DFT results

1. TaPt2Se5Te (space group Cm): HSE06+D3(BJ) calculated electronic band gap 0.0 eV
2. SrSiV2O8 (space group P-3), (10-10) surface, 4.6 Å film: HISS calculated electronic band gap 4.5 eV